- monoclinic MgZn₂Hg₂S₃Se₂ [C2, no. 5]: PET-OMat-S (machine-learned potential) compression modulus 52 GPa
- trigonal Ca₂PdPtO₆ [P312, no. 149]: SevenNet-0 (machine-learned potential) compression modulus 93 GPa
- monoclinic MgBeCd₂Te₄ [Cm, no. 8]: PET-OMat-S (machine-learned potential) compression modulus 38 GPa
- tetragonal Sc₂Rh₄Ag₂B [I4/mmm, no. 139]: DFT (r2SCAN) compression modulus 170 GPa